{"compound": "Cr3Al", "space_group": "Pm-3n", "method": "r²SCAN-L", "density of states within about 0.4 eV of the Fermi level [states/eV per atom]": 0.684}
{"compound": "orthorhombic Ni5Ir", "space_group": "No. 38", "system": "neutral Ni-site vacancy (site 3 of 5), 36-atom cell", "method": "r2SCAN meta-GGA", "density of states within about 0.4 eV of the Fermi level [states/eV per atom]": 1.231, "spin polarisation near the Fermi level [%]": -62.18, "net spin moment of the cell [μB]": 26.26, "largest spin moment on one atom [μB]": 0.917}
{"compound": "tetragonal CuPd2Sc", "space_group": "No. 123", "system": "Zn at the Pd position, 1 in 16", "method": "DFT (PBEsol)", "density of states within about 0.4 eV of the Fermi level [states/eV per atom]": 0.484}
{"compound": "rhombohedral Y2NO", "space_group": "No. 166", "system": "C at the N position, 1 in 7", "method": "r²SCAN+D3(BJ)-ATM", "density of states within about 0.4 eV of the Fermi level [states/eV per atom]": 0.236}